Relaxed structures from a DFT study of an adatom of K on free-standing monolayer PdSe2 (pentagonal)

They can include metastable forms and reference structures, such as a clean host or a free molecule. Learned potentials proposed many of the starting structures, and made any amorphous part.

A slab (KPd24Se48, charge +2, net moment 1 μB), relaxed in r2SCAN+rVV10:
73
Lattice="16.9274 11.692 0 -16.9274 11.692 0 0 0 18" pbc="T T F"
Se -6.859 7.237 7.114
Se 4.409 7.231 7.098
Se 10.063 7.246 7.085
Se -8.483 10.155 7.071
Se -2.836 10.151 7.11
Se 2.8 10.16 7.088
Se 8.449 10.163 7.092
Se -12.52 13.078 7.122
Se -6.868 13.085 7.057
Se -1.223 13.087 7.074
Se 4.423 13.081 7.068
Se -8.486 16.01 7.061
Se -2.837 16.022 7.08
Se 2.805 16.013 7.075
Se 8.457 16 7.115
Se 4.419 18.934 7.09
Se 2.792 4.324 7.162
Se -1.233 7.223 7.197
Se -14.134 10.169 7.152
Se 14.09 10.167 7.229
Se 10.068 13.097 7.154
Se -1.219 18.951 7.151
Se -1.221 1.396 7.286
Se -2.822 4.314 7.264
Pd 7.844 6.547 7.833
Pd 5.019 9.466 7.841
Pd -9.082 12.389 7.824
Pd -3.441 12.393 7.836
Pd 2.204 12.393 7.833
Pd -6.267 15.313 7.817
Pd -0.621 15.316 7.841
Pd 5.021 15.314 7.832
Pd 5.022 3.621 7.868
Pd -9.083 6.542 7.854
Pd 2.207 6.557 7.916
Pd -11.905 9.468 7.864
Pd -6.268 9.474 7.853
Pd -0.619 9.47 7.89
Pd 10.655 9.463 7.884
Pd 7.841 12.39 7.863
Pd 10.646 15.326 7.945
Pd -3.442 18.237 7.88
Pd 2.206 18.232 7.861
Pd -0.599 3.629 8.025
Pd -3.452 6.551 7.966
Pd -14.709 12.391 7.956
Pd 13.476 12.389 8.007
Pd -0.619 21.151 7.978
Se 5.635 5.853 8.611
Se -9.683 8.774 8.601
Se 1.611 8.801 8.639
Se 7.238 8.773 8.602
Se -11.287 11.696 8.624
Se -5.667 11.71 8.583
Se -0.016 11.714 8.602
Se 5.618 11.696 8.597
Se -9.676 14.62 8.588
Se -4.049 14.625 8.583
Se 1.602 14.621 8.586
Se 7.226 14.618 8.621
Se -5.672 17.533 8.596
Se -0.008 17.531 8.632
Se 5.622 17.541 8.604
Se 1.645 2.938 8.728
Se -5.695 5.88 8.686
Se 0.004 5.88 8.736
Se -4.058 8.802 8.653
Se 11.234 11.685 8.687
Se -4.076 20.443 8.691
Se 1.62 20.444 8.674
Se -4.085 2.931 8.751
Se -16.903 11.673 8.765
K -1.645 2.047 10.943

A slab (KPd24Se48, charge +1), relaxed in r2SCAN+rVV10:
73
Lattice="16.9274 11.692 0 -16.9274 11.692 0 0 0 18" pbc="T T F"
Se 2.817 4.328 7.218
Se 4.418 7.246 7.221
Se 10.054 7.239 7.226
Se -14.105 10.17 7.239
Se -8.477 10.163 7.245
Se 2.804 10.166 7.228
Se 8.432 10.16 7.228
Se -12.495 13.085 7.24
Se -6.866 13.081 7.237
Se 4.417 13.092 7.233
Se 10.044 13.11 7.24
Se -8.485 16.003 7.223
Se 4.428 18.927 7.248
Se -1.236 1.412 7.257
Se -2.829 4.327 7.273
Se -6.869 7.243 7.252
Se -1.232 7.244 7.255
Se -2.835 10.165 7.252
Se 14.091 10.161 7.254
Se -1.223 13.087 7.252
Se -2.837 16.002 7.259
Se 2.806 16.011 7.252
Se 8.447 16.015 7.259
Se -1.212 18.914 7.274
Pd -0.61 3.63 8.018
Pd 5.027 3.627 7.99
Pd 7.842 6.544 7.985
Pd -9.085 6.55 8.018
Pd -3.445 6.552 8.029
Pd 2.206 6.552 7.989
Pd -11.899 9.468 8.007
Pd -6.263 9.471 8.01
Pd -0.618 9.472 8.01
Pd 5.02 9.473 7.99
Pd 10.641 9.47 7.997
Pd -14.701 12.405 8.006
Pd -9.081 12.394 8.005
Pd -3.44 12.393 8.012
Pd 2.204 12.393 7.998
Pd 7.838 12.394 7.997
Pd 13.467 12.399 8.001
Pd -6.269 15.311 7.994
Pd -0.62 15.313 8.023
Pd 5.021 15.318 8.01
Pd 10.659 15.327 8.024
Pd -3.437 18.224 8.022
Pd 2.211 18.239 8.016
Pd -0.614 21.157 8.01
Se 0.014 0.01 8.741
Se 5.627 5.857 8.745
Se -4.053 2.936 8.782
Se 1.625 2.952 8.757
Se -5.668 5.867 8.788
Se -0.004 5.862 8.768
Se -9.685 8.781 8.774
Se -4.047 8.784 8.778
Se 1.605 8.781 8.758
Se 7.231 8.772 8.754
Se -11.292 11.699 8.77
Se -5.659 11.702 8.768
Se -0.009 11.699 8.769
Se 5.621 11.701 8.755
Se 11.239 11.704 8.753
Se -9.686 14.627 8.759
Se -4.058 14.618 8.774
Se 1.6 14.618 8.772
Se 7.232 14.619 8.771
Se -5.668 17.539 8.753
Se 0.003 17.536 8.795
Se 5.627 17.546 8.781
Se -4.078 20.451 8.752
Se 1.61 20.474 8.763
K 14.47 10.875 10.782

A slab (KPd24Se48, net moment 1 μB), relaxed in r2SCAN+rVV10:
73
Lattice="16.9274 11.692 0 -16.9274 11.692 0 0 0 18" pbc="T T F"
Se -1.27 1.43 7.287
Se -2.85 4.357 7.261
Se -6.893 7.267 7.341
Se -1.227 7.271 7.345
Se 2.801 4.312 7.437
Se 4.419 7.233 7.429
Se 10.067 7.245 7.442
Se -8.49 10.174 7.388
Se -2.838 10.187 7.375
Se 2.814 10.159 7.406
Se 8.449 10.154 7.419
Se -12.533 13.077 7.416
Se -6.87 13.102 7.407
Se -1.224 13.1 7.411
Se 4.417 13.079 7.415
Se 10.041 13.079 7.377
Se -8.477 16.016 7.427
Se 2.806 15.992 7.416
Se 8.41 16.013 7.361
Se 4.408 18.93 7.428
Se -14.141 10.123 7.508
Se -2.82 16.034 7.462
Se -1.196 18.947 7.538
Se 14.2 10.178 7.562
Pd -0.649 3.658 8.025
Pd -9.089 6.551 8.139
Pd -3.45 6.565 8.077
Pd -6.269 9.483 8.128
Pd -0.627 9.483 8.138
Pd 13.489 12.42 8.147
Pd 10.627 15.333 8.087
Pd 5.011 3.615 8.19
Pd 2.196 6.55 8.17
Pd 7.846 6.548 8.194
Pd -11.899 9.46 8.195
Pd 5.024 9.464 8.183
Pd 10.671 9.478 8.186
Pd -9.085 12.397 8.163
Pd -3.441 12.404 8.161
Pd 2.202 12.384 8.172
Pd 7.839 12.388 8.163
Pd -6.261 15.324 8.187
Pd -0.611 15.311 8.211
Pd 5.023 15.307 8.172
Pd 2.217 18.211 8.226
Pd -3.428 18.251 8.243
Pd -14.711 12.36 8.257
Pd -0.56 21.121 8.411
Se -4.075 2.976 8.782
Se -5.669 5.868 8.834
Se 1.523 2.907 8.895
Se 5.63 5.845 8.948
Se -0.037 5.863 8.866
Se -9.674 8.776 8.921
Se -4.053 8.784 8.878
Se 1.582 8.778 8.914
Se 7.24 8.777 8.949
Se -11.298 11.7 8.929
Se -5.659 11.701 8.912
Se -0.019 11.7 8.923
Se 5.629 11.695 8.938
Se 11.27 11.72 8.92
Se -9.694 14.618 8.935
Se -4.049 14.624 8.948
Se 1.61 14.606 8.947
Se 7.244 14.622 8.916
Se 5.636 17.538 8.929
Se -5.655 17.548 8.965
Se 0.009 17.514 9.018
Se -4.054 20.482 8.993
Se 1.664 20.409 9.085
Se 0.152 23.27 9.289
K -1.607 2.088 10.739

A slab (KPd24Se48, net moment 1 μB), relaxed in r2SCAN+rVV10:
73
Lattice="16.9274 11.692 0 -16.9274 11.692 0 0 0 18" pbc="T T F"
Se -1.319 1.466 7.189
Se -2.886 4.348 7.274
Se 2.783 4.312 7.341
Se -6.864 7.239 7.347
Se 4.406 7.237 7.345
Se -1.238 7.259 7.306
Se -14.155 10.115 7.346
Se -8.469 10.169 7.318
Se -2.849 10.175 7.336
Se 2.807 10.156 7.348
Se -12.554 13.102 7.268
Se -6.861 13.097 7.343
Se -1.227 13.088 7.345
Se -8.467 16.025 7.333
Se 2.805 15.976 7.338
Se 4.418 18.907 7.338
Se 10.065 7.255 7.369
Se 8.463 10.169 7.38
Se 4.422 13.071 7.36
Se 10.068 13.079 7.394
Se -2.828 16.024 7.366
Se 8.443 16.004 7.357
Se -1.215 18.954 7.42
Se 14.176 10.199 7.461
Pd -0.677 3.654 7.992
Pd 5.004 3.619 8.077
Pd -9.082 6.545 8.103
Pd 2.184 6.543 8.095
Pd 7.843 6.549 8.11
Pd -3.45 6.566 8.086
Pd -11.91 9.457 8.067
Pd -6.265 9.476 8.101
Pd -0.633 9.477 8.086
Pd 5.02 9.461 8.116
Pd 10.679 9.479 8.142
Pd -14.761 12.37 8.062
Pd -9.077 12.401 8.075
Pd -3.444 12.402 8.105
Pd 2.201 12.381 8.112
Pd 7.846 12.391 8.139
Pd 13.49 12.427 8.131
Pd -6.261 15.325 8.112
Pd -0.619 15.307 8.121
Pd 5.022 15.301 8.114
Pd 10.658 15.322 8.122
Pd -3.432 18.247 8.143
Pd 2.216 18.199 8.123
Pd -0.582 21.14 8.281
Se 1.502 2.898 8.792
Se -4.036 2.969 8.849
Se -0.042 5.855 8.823
Se -9.691 8.783 8.835
Se -11.308 11.707 8.77
Se -9.696 14.627 8.828
Se 5.62 5.842 8.852
Se -5.651 5.859 8.87
Se -4.05 8.794 8.869
Se 1.575 8.767 8.852
Se 7.235 8.772 8.881
Se -5.658 11.703 8.864
Se -0.02 11.695 8.864
Se 5.627 11.688 8.887
Se 11.287 11.705 8.923
Se -4.046 14.63 8.875
Se 1.598 14.605 8.875
Se 7.237 14.621 8.886
Se -0.003 17.519 8.9
Se 5.634 17.534 8.866
Se -5.655 17.551 8.882
Se 1.633 20.409 8.926
Se -4.035 20.479 8.909
Se -16.838 11.63 9.136
K -13.894 11.035 10.811

A slab (KPd24Se48, net moment 1 μB), relaxed in r2SCAN+rVV10:
73
Lattice="16.9274 11.692 0 -16.9274 11.692 0 0 0 18" pbc="T T F"
Se -1.212 1.436 7.262
Se -2.835 4.344 7.34
Se 2.822 4.339 7.31
Se -1.227 7.259 7.348
Se 4.426 7.252 7.336
Se 14.135 10.205 7.267
Se -12.484 13.083 7.332
Se -6.876 7.232 7.382
Se -14.112 10.156 7.374
Se -8.481 10.153 7.375
Se -2.839 10.176 7.373
Se 2.808 10.183 7.36
Se 8.473 10.158 7.387
Se -6.868 13.07 7.365
Se -1.241 13.111 7.42
Se 4.417 13.098 7.397
Se 10.066 13.087 7.427
Se -8.47 16.011 7.379
Se 2.799 16.017 7.424
Se 8.447 16.001 7.415
Se 4.412 18.925 7.408
Se 10.08 7.206 7.472
Se -2.864 16.026 7.493
Se -1.332 18.953 7.532
Pd 13.512 12.428 8.02
Pd -0.61 3.644 8.072
Pd 5.024 3.626 8.093
Pd 7.837 6.539 8.149
Pd -3.437 6.562 8.12
Pd 2.208 6.561 8.088
Pd -11.904 9.467 8.145
Pd -6.266 9.461 8.136
Pd -0.62 9.481 8.122
Pd 5.022 9.474 8.117
Pd -14.694 12.41 8.086
Pd -9.085 12.385 8.125
Pd 2.2 12.402 8.15
Pd -0.627 21.193 8.138
Pd -9.086 6.542 8.163
Pd 10.65 9.438 8.231
Pd -3.45 12.389 8.168
Pd 7.853 12.385 8.167
Pd -6.281 15.29 8.18
Pd -0.636 15.328 8.207
Pd 5.019 15.319 8.175
Pd 10.669 15.321 8.164
Pd 2.19 18.248 8.175
Pd -3.501 18.199 8.37
Se 0.005 0.056 8.789
Se 1.611 2.95 8.824
Se -4.026 2.942 8.864
Se -5.645 5.861 8.9
Se -0.004 5.869 8.856
Se 5.611 5.853 8.869
Se -9.689 8.776 8.907
Se -4.045 8.783 8.891
Se 1.6 8.782 8.867
Se 7.231 8.776 8.89
Se -11.302 11.704 8.884
Se -5.673 11.687 8.9
Se -0.014 11.7 8.906
Se 5.63 11.691 8.901
Se 11.34 11.672 8.881
Se -9.698 14.617 8.878
Se 1.59 14.623 8.937
Se 7.234 14.612 8.931
Se 5.627 17.547 8.935
Se 1.588 20.487 8.916
Se -4.072 14.594 8.971
Se -5.727 17.486 9.044
Se -0.016 17.558 8.967
Se -4.21 20.344 9.257
K 14.466 10.852 10.738

A slab (KPd24Se48, charge +1), relaxed in HSE06:
73
Lattice="17.0428 11.6918 0 -17.0428 11.6918 0 0 0 17" pbc="T T F"
Se -1.255 1.408 6.736
Se -2.836 4.326 6.747
Se 2.845 4.325 6.711
Se -6.928 7.242 6.735
Se -1.25 7.242 6.738
Se 4.437 7.243 6.717
Se 10.114 7.237 6.727
Se -14.193 10.171 6.726
Se -8.526 10.163 6.733
Se -2.845 10.163 6.738
Se 2.834 10.163 6.722
Se 8.501 10.154 6.722
Se 14.193 10.158 6.731
Se -12.596 13.081 6.734
Se -6.923 13.081 6.734
Se -1.242 13.083 6.741
Se 4.436 13.087 6.723
Se 10.1 13.108 6.719
Se -8.532 16.001 6.722
Se 2.834 16.007 6.738
Se 8.514 16.013 6.74
Se 4.447 18.923 6.731
Se -2.851 15.998 6.75
Se -1.23 18.907 6.752
Pd -0.615 3.631 7.478
Pd 5.06 3.627 7.462
Pd 7.895 6.544 7.461
Pd -9.147 6.551 7.479
Pd -3.469 6.553 7.485
Pd 2.219 6.553 7.459
Pd -11.982 9.468 7.47
Pd -6.306 9.472 7.474
Pd -0.623 9.472 7.475
Pd 5.054 9.473 7.462
Pd 10.716 9.472 7.468
Pd -14.807 12.405 7.478
Pd -9.144 12.395 7.474
Pd -3.464 12.393 7.48
Pd 2.218 12.393 7.467
Pd 7.891 12.394 7.461
Pd 13.559 12.399 7.453
Pd -6.312 15.313 7.471
Pd -0.625 15.312 7.487
Pd 5.055 15.317 7.473
Pd 10.732 15.328 7.479
Pd -3.459 18.225 7.491
Pd 2.225 18.237 7.476
Pd -0.62 21.154 7.457
Se 0.011 0.008 8.176
Se -4.088 2.939 8.208
Se 1.621 2.955 8.203
Se -5.696 5.87 8.222
Se 0 5.864 8.208
Se 5.674 5.86 8.194
Se -9.763 8.784 8.213
Se -4.085 8.786 8.217
Se 1.603 8.784 8.205
Se 7.271 8.775 8.205
Se -11.362 11.7 8.214
Se -5.687 11.703 8.215
Se 0 11.702 8.214
Se 5.671 11.706 8.201
Se 11.328 11.714 8.187
Se -9.764 14.629 8.209
Se -4.095 14.62 8.224
Se 1.599 14.621 8.215
Se 7.273 14.622 8.208
Se -5.692 17.544 8.208
Se 0.013 17.538 8.233
Se 5.676 17.549 8.219
Se -4.108 20.459 8.194
Se 1.606 20.476 8.196
K 14.624 10.804 10.289

A slab (KPd24Se48, net moment 1 μB), relaxed in HSE06:
73
Lattice="17.0428 11.6918 0 -17.0428 11.6918 0 0 0 17" pbc="T T F"
Se -1.3 1.429 6.768
Se -2.868 4.362 6.754
Se -1.253 7.276 6.847
Se 2.832 4.31 6.932
Se 4.441 7.236 6.939
Se -6.959 7.265 6.874
Se -8.545 10.172 6.931
Se -2.851 10.193 6.908
Se 2.841 10.166 6.934
Se 8.512 10.155 6.948
Se -12.619 13.069 6.938
Se -6.929 13.103 6.945
Se 10.093 13.08 6.91
Se 8.473 16.009 6.909
Se 10.124 7.242 6.975
Se -1.244 13.103 6.973
Se 4.432 13.086 6.973
Se -8.525 16.014 6.958
Se -2.83 16.029 7.027
Se 2.83 15.995 7.002
Se 4.423 18.926 7.017
Se -14.224 10.113 7.071
Se 14.303 10.173 7.073
Se -1.215 18.936 7.092
Pd -0.663 3.657 7.482
Pd 2.209 6.55 7.642
Pd -3.478 6.57 7.561
Pd -6.316 9.484 7.636
Pd -0.634 9.485 7.637
Pd 13.574 12.422 7.615
Pd 10.701 15.335 7.595
Pd 5.043 3.616 7.681
Pd 7.896 6.55 7.697
Pd -9.154 6.552 7.669
Pd -11.98 9.462 7.741
Pd 5.055 9.467 7.686
Pd 10.74 9.482 7.69
Pd -9.149 12.401 7.68
Pd -3.47 12.407 7.688
Pd 2.213 12.386 7.704
Pd 7.889 12.389 7.679
Pd -6.308 15.326 7.708
Pd 5.056 15.31 7.721
Pd -14.808 12.36 7.758
Pd -0.618 15.312 7.763
Pd 2.226 18.215 7.793
Pd -3.456 18.253 7.769
Pd -0.567 21.125 7.924
Se -4.1 2.98 8.238
Se 1.514 2.914 8.332
Se -5.694 5.873 8.31
Se -0.03 5.863 8.303
Se 5.67 5.85 8.417
Se -9.745 8.782 8.432
Se -4.092 8.787 8.356
Se 1.581 8.775 8.379
Se 7.274 8.78 8.431
Se -11.366 11.713 8.427
Se -5.694 11.703 8.405
Se -0.012 11.695 8.426
Se 5.676 11.695 8.435
Se 11.358 11.725 8.396
Se -9.776 14.627 8.42
Se 7.285 14.623 8.423
Se -4.094 14.627 8.461
Se 1.605 14.604 8.478
Se 0.008 17.522 8.548
Se 5.69 17.54 8.461
Se -5.691 17.557 8.462
Se -4.09 20.496 8.471
Se 1.653 20.423 8.609
Se -16.887 11.595 8.752
K -1.651 2.036 10.246

A slab (KPd24Se48, net moment 1 μB), relaxed in HSE06:
73
Lattice="17.0428 11.6918 0 -17.0428 11.6918 0 0 0 17" pbc="T T F"
Se -1.363 1.464 6.68
Se -12.63 13.099 6.733
Se -2.904 4.342 6.773
Se 2.817 4.308 6.816
Se 4.436 7.236 6.849
Se -1.26 7.256 6.806
Se -14.234 10.105 6.809
Se -8.517 10.169 6.832
Se 4.444 18.892 6.829
Se -6.923 7.235 6.853
Se 10.126 7.25 6.922
Se -2.86 10.176 6.854
Se 2.84 10.152 6.86
Se 8.532 10.162 6.932
Se -6.92 13.094 6.88
Se -1.249 13.086 6.877
Se 4.446 13.063 6.886
Se 10.125 13.065 6.936
Se -8.509 16.022 6.868
Se -2.842 16.018 6.912
Se 2.834 15.966 6.851
Se 8.509 15.995 6.878
Se -1.241 18.946 6.946
Se 14.276 10.196 6.994
Pd 5.04 3.617 7.544
Pd -0.686 3.651 7.451
Pd -11.991 9.45 7.521
Pd -14.846 12.364 7.497
Pd -9.144 6.543 7.59
Pd 2.203 6.54 7.558
Pd 7.895 6.546 7.625
Pd -3.476 6.563 7.564
Pd -6.309 9.472 7.592
Pd -0.637 9.473 7.571
Pd 5.055 9.459 7.617
Pd -9.145 12.399 7.575
Pd -3.469 12.4 7.615
Pd 2.217 12.378 7.608
Pd 13.572 12.429 7.632
Pd -6.303 15.322 7.634
Pd -0.622 15.306 7.629
Pd 5.056 15.298 7.611
Pd 10.73 15.318 7.618
Pd 2.235 18.196 7.6
Pd 10.753 9.478 7.675
Pd 7.897 12.387 7.66
Pd -3.457 18.245 7.668
Pd -0.577 21.141 7.764
Se 1.508 2.887 8.206
Se -11.396 11.704 8.213
Se -4.074 2.977 8.317
Se 5.659 5.839 8.318
Se -5.679 5.86 8.329
Se -0.026 5.854 8.261
Se -9.774 8.784 8.291
Se -4.089 8.791 8.333
Se 1.577 8.762 8.307
Se -5.688 11.697 8.347
Se -0.007 11.692 8.337
Se -9.78 14.627 8.301
Se 1.602 14.605 8.348
Se 5.682 17.537 8.329
Se 7.269 8.768 8.377
Se 5.67 11.687 8.376
Se 11.37 11.707 8.43
Se -4.083 14.627 8.375
Se 7.274 14.626 8.37
Se -5.683 17.549 8.389
Se 0.017 17.525 8.372
Se 1.649 20.418 8.362
Se -4.065 20.484 8.409
Se -16.917 11.638 8.568
K -14.059 11.06 10.32

A slab (KPd24Se48, charge -1), relaxed in r2SCAN+rVV10:
73
Lattice="16.9274 11.692 0 -16.9274 11.692 0 0 0 18" pbc="T T F"
Se -1.356 1.432 7.283
Se -2.844 4.358 7.282
Se -6.918 7.278 7.377
Se -1.202 7.275 7.44
Se 8.372 16 7.447
Se -8.513 10.184 7.479
Se -2.819 10.215 7.484
Se -6.872 13.131 7.533
Se 10.032 13.053 7.531
Se 2.808 10.145 7.63
Se 8.458 10.142 7.633
Se -12.594 13.061 7.61
Se -1.201 13.134 7.643
Se -8.473 16.03 7.613
Se 2.751 4.263 7.706
Se 4.399 7.214 7.659
Se 10.079 7.256 7.676
Se 4.403 13.072 7.651
Se 2.788 15.986 7.703
Se 4.366 18.931 7.701
Se -2.772 16.085 7.761
Se -14.183 10.068 7.903
Se 14.379 10.25 7.999
Se -1.144 19.015 8.013
Pd -0.684 3.625 8.116
Pd -3.447 6.57 8.101
Pd 10.607 15.339 8.139
Pd -9.089 6.547 8.238
Pd -6.279 9.49 8.177
Pd -0.634 9.481 8.287
Pd -9.086 12.401 8.285
Pd -3.435 12.417 8.309
Pd 7.835 12.381 8.342
Pd 13.463 12.456 8.316
Pd 4.984 3.591 8.397
Pd 2.17 6.522 8.384
Pd 7.846 6.546 8.404
Pd -11.892 9.45 8.434
Pd 5.017 9.448 8.404
Pd 10.69 9.495 8.406
Pd 2.196 12.364 8.417
Pd -6.257 15.335 8.37
Pd 5.025 15.298 8.391
Pd -0.592 15.316 8.527
Pd -14.701 12.319 8.617
Pd 2.225 18.192 8.596
Pd -3.403 18.285 8.568
Se -4.088 3.031 8.832
Se -5.665 5.873 8.84
Se -4.068 8.782 8.926
Se -0.085 5.83 8.987
Se -9.635 8.773 9.049
Se -5.663 11.69 9
Pd -0.462 21.146 9.005
Se 1.411 2.847 9.136
Se 1.549 8.753 9.107
Se -11.286 11.708 9.091
Se -0.034 11.678 9.135
Se 5.637 11.682 9.15
Se 11.267 11.749 9.125
Se -9.7 14.603 9.09
Se -4.057 14.615 9.145
Se 7.268 14.627 9.065
Se 5.675 17.528 9.123
Se 5.628 5.818 9.151
Se 7.237 8.769 9.163
Se 1.626 14.575 9.235
Se -5.654 17.551 9.194
Se -4.046 20.528 9.267
Se 0.031 17.488 9.423
Se 1.756 20.363 9.578
Se -16.436 11.443 10.109
K -1.651 1.902 10.718

A slab (KPd24Se48, charge -1), relaxed in r2SCAN+rVV10:
73
Lattice="16.9274 11.692 0 -16.9274 11.692 0 0 0 18" pbc="T T F"
Se -1.388 1.483 7.092
Se -2.862 4.379 7.285
Se -6.903 7.27 7.504
Se -1.204 7.277 7.457
Se -2.822 10.21 7.541
Se 10.017 13.097 7.517
Se 8.388 16.019 7.548
Se 2.75 4.257 7.647
Se 4.39 7.222 7.618
Se 10.075 7.253 7.558
Se -8.499 10.167 7.561
Se 8.444 10.162 7.575
Se -12.586 13.059 7.593
Se -6.863 13.113 7.557
Se -8.468 16.013 7.557
Se 2.801 10.152 7.659
Se 14.43 10.286 7.738
Se -1.186 13.118 7.673
Se 4.405 13.08 7.704
Se -2.756 16.06 7.707
Se 2.805 15.988 7.768
Se 4.391 18.924 7.767
Se -14.154 10.067 7.87
Se -1.108 18.987 7.886
Pd -0.698 3.613 8.067
Pd -3.438 6.575 8.159
Pd 13.473 12.476 8.156
Pd 10.637 15.342 8.199
Pd 7.854 6.541 8.322
Pd -6.264 9.49 8.273
Pd -0.629 9.475 8.324
Pd 10.692 9.496 8.272
Pd -9.081 12.4 8.31
Pd -3.426 12.421 8.344
Pd -6.249 15.34 8.331
Pd 4.985 3.595 8.356
Pd 2.168 6.51 8.354
Pd -9.08 6.553 8.357
Pd 5.021 9.446 8.389
Pd 7.841 12.388 8.352
Pd -3.378 18.282 8.438
Pd -11.881 9.453 8.476
Pd -14.712 12.33 8.543
Pd 2.2 12.366 8.469
Pd -0.586 15.314 8.529
Pd 5.035 15.297 8.468
Pd 2.229 18.204 8.622
Se -4.034 3.017 8.85
Pd -0.458 21.157 8.838
Se -5.63 5.858 8.947
Se -0.08 5.802 8.971
Se -4.047 8.785 9.01
Se 11.296 11.73 9.009
Se -4.005 20.554 9.039
Se 1.391 2.846 9.063
Se 5.638 5.824 9.091
Se 1.554 8.73 9.121
Se -9.635 8.786 9.146
Se 7.253 8.758 9.101
Se -11.29 11.724 9.106
Se -5.65 11.705 9.054
Se -9.698 14.618 9.061
Se -4.052 14.638 9.129
Se 7.277 14.616 9.136
Se -5.634 17.577 9.086
Se -0.029 11.671 9.181
Se 5.65 11.666 9.169
Se 5.675 17.526 9.218
Se 1.618 14.579 9.284
Se 0.012 17.509 9.39
Se 1.73 20.399 9.542
Se -16.524 11.491 9.951
K 14.423 11.441 10.908

A slab (KPd24Se48, charge -1), relaxed in r2SCAN+rVV10:
73
Lattice="16.9274 11.692 0 -16.9274 11.692 0 0 0 18" pbc="T T F"
Se -13.816 10.306 7.003
Se -12.413 13.116 7.294
Se 2.815 4.337 7.383
Se 10.058 7.236 7.419
Se 4.424 7.268 7.442
Se 8.437 10.194 7.441
Se 14.186 10.168 7.377
Se -1.157 1.348 7.536
Se 2.783 10.181 7.528
Se 10.039 13.123 7.47
Se -8.469 16.002 7.48
Se -2.808 4.305 7.561
Se -1.228 7.221 7.588
Se -2.844 10.136 7.647
Se -1.229 13.035 7.61
Se -6.84 13.064 7.568
Se 4.366 13.134 7.558
Se -2.821 15.965 7.586
Se 8.44 16.054 7.571
Se -1.162 18.825 7.612
Se -6.889 7.253 7.655
Se -8.486 10.132 7.659
Se 2.745 16.084 7.727
Se 4.183 19.056 7.73
Pd -14.611 12.39 7.991
Pd 5.034 3.645 8.151
Pd 2.226 6.544 8.218
Pd 7.849 6.558 8.196
Pd 5.015 9.491 8.224
Pd 10.654 9.477 8.154
Pd 7.833 12.416 8.24
Pd 13.531 12.363 8.221
Pd -0.576 3.59 8.27
Pd -11.897 9.546 8.301
Pd -9.071 12.401 8.293
Pd -6.267 15.312 8.287
Pd 10.664 15.315 8.297
Pd 4.982 15.351 8.342
Pd -3.442 18.213 8.252
Pd -0.58 21.096 8.269
Pd -3.435 6.519 8.364
Pd -9.126 6.574 8.371
Pd -0.614 9.44 8.363
Pd -6.263 9.463 8.421
Pd -3.447 12.367 8.388
Pd 2.185 12.387 8.354
Pd -0.643 15.257 8.418
Pd 2.093 18.244 8.675
Se 1.672 2.881 8.894
Se 7.236 8.783 8.949
Se -16.715 11.59 8.91
Se 11.283 11.689 8.922
Se -4.044 20.487 8.858
Se -4.038 2.881 9.023
Se 0.049 5.806 9.033
Se 5.633 5.879 8.959
Se 1.624 8.75 9.049
Se 5.625 11.711 9.009
Se -11.333 11.793 8.964
Se -9.719 14.63 8.987
Se 7.214 14.633 9.039
Se -5.679 17.567 8.985
Se -5.65 5.822 9.12
Se -5.669 11.703 9.146
Se -0.014 11.661 9.134
Se -4.074 14.611 9.104
Se 5.569 17.594 9.081
Se -4.045 8.739 9.164
Se -9.743 8.787 9.192
Se 1.581 14.586 9.187
Se -0.107 17.457 9.28
Se 1.31 20.355 9.662
K -1.587 19.832 10.997

A slab (KPd24Se48, charge -1, net moment 2 μB), relaxed in r2SCAN+rVV10:
73
Lattice="16.9274 11.692 0 -16.9274 11.692 0 0 0 18" pbc="T T F"
Se -1.328 1.475 7.165
Se -2.875 4.349 7.304
Se 9.95 13.152 7.25
Se -6.894 7.275 7.409
Se -1.226 7.264 7.42
Se 8.375 16.046 7.369
Se 2.804 4.309 7.497
Se 4.42 7.247 7.525
Se 10.075 7.255 7.547
Se 14.19 10.147 7.519
Se -8.502 10.18 7.492
Se -2.836 10.178 7.487
Se -12.531 13.087 7.515
Se -6.87 13.099 7.511
Se -8.468 16.019 7.529
Se -2.806 15.99 7.548
Se -14.128 10.128 7.59
Se 2.821 10.167 7.551
Se 8.532 10.198 7.563
Se -1.21 13.081 7.555
Se 4.419 13.075 7.573
Se 2.799 15.996 7.572
Se -1.182 18.914 7.583
Se 4.404 18.935 7.569
Pd 10.6 15.349 8.029
Pd -0.681 3.639 8.057
Pd -3.456 6.555 8.142
Pd 13.468 12.402 8.089
Pd 2.191 6.538 8.244
Pd -9.09 6.566 8.219
Pd -6.276 9.483 8.213
Pd -0.627 9.468 8.25
Pd 7.851 12.425 8.24
Pd 5.011 3.624 8.28
Pd 7.856 6.553 8.284
Pd -11.898 9.469 8.315
Pd 5.04 9.473 8.296
Pd -14.723 12.371 8.296
Pd -9.086 12.404 8.267
Pd -3.439 12.391 8.28
Pd 2.205 12.381 8.335
Pd -6.256 15.317 8.288
Pd -0.605 15.296 8.344
Pd 5.025 15.312 8.298
Pd -3.408 18.217 8.299
Pd 10.715 9.46 8.358
Pd 2.211 18.222 8.364
Pd -0.561 21.126 8.394
Se -4.125 2.927 8.773
Se 1.488 2.906 8.926
Se -5.668 5.839 8.872
Se -0.048 5.83 8.921
Se 5.632 5.855 9.033
Se -9.67 8.787 9.04
Se -4.068 8.763 8.963
Se 1.576 8.751 9.021
Se 7.264 8.79 9.033
Se -11.298 11.711 9.035
Se -5.66 11.692 9.013
Se -9.696 14.627 9.035
Se 7.275 14.658 8.974
Se 5.658 17.536 9.045
Se -3.997 20.452 9.035
Se -0.017 11.675 9.07
Se 5.665 11.695 9.075
Se -4.046 14.612 9.053
Se 1.609 14.604 9.105
Se -5.64 17.539 9.051
Se -0.005 17.519 9.125
Se 11.391 11.648 9.185
Se 1.639 20.444 9.165
Se 0.063 23.337 9.183
K 14.332 11.173 10.835
